Simulation summary

According to r²SCAN+rVV10, the reaction [C6H6N]* + HfCpCl3 → Cl* + [C6H6N]Hf(C5H5)Cl2* (HfCpCl3 = trichloro(cyclopentadienyl)hafnium) at a full inhibitor layer of aniline (bound by aniline → C6H6N* + ½ H2; 2.7 per nm²) on clean (110) facet of W (1.48 nm² periodic slab model) (remark: not checked against measurements) has a reaction energy (from the separated reactants to the adsorbed products) of -0.95 eV.